Calculations on O at an interstitial site near the interface between (1-100)-oriented 4H-SiC and its SiO2 overlayer (0.1 Å into the amorphous SiO2 from interface 2, bonded to 1 C + 2 Si at charge +2, bonded to 2 Si at charge -2) with TASK (remark: one site in one model; one charge is only metastable; the same calculation in HSE06 missed its lab check) yield a position of the +2/+1 charge transition level relative to the valence-band maximum of 4H-SiC of -0.03 eV.